First-principles data

| formula | symmetry | case | method | result | measured |
|---|---|---|---|---|---|
| trigonal Ga$_2$Ca$_2$Se$_5$ | P-3m1 | - | r²SCAN+D3(BJ) | mean atomic volume 25.8 Å³/atom | - |
| Ti4Ru3Cu | Pmmm | - | PET-OMat-S (machine-learned potential) | bulk modulus B$_0$ 181 GPa | - |
| cubic RbCs$_2$SbF$_6$ | Fm-3m | - | DFT-HSE06 | lowest zone-center optical phonon frequency (negative if imaginary) -80.55 cm⁻¹ | - |
| monoclinic Al$_2$Si$_2$SO$_5$ | Cm | - | SevenNet-0 (machine-learned potential) | mean atomic volume 12.2 Å³/atom | - |
| tetragonal Rb$_2$AsOF$_5$ | I4mm | -0.5% biaxial strain parallel to (110) | vdW-DF2 | strain energy 0.195 meV/atom; half-trace of the in-plane stress tensor (compression negative) -0.133 GPa | - |
| tetragonal ZnSnP$_2$ (zinc tin phosphide) | P-4m2 | at 2 GPa | DFT-HSE06 | calculated band-gap energy 1.41 eV | ZnSnP2 (chalcopyrite, I-42d) at ambient pressure: band gap 1.45 eV |
| Zn5Si | P-62m | - | DFT-HSE06 | density of states within about 0.2 eV of the Fermi energy 0.255 states/eV per atom | - |
| rhombohedral Ge$_2$BiNbO$_6$ | R3 | - | N12-SX | calculated smallest direct gap 3.203 eV | - |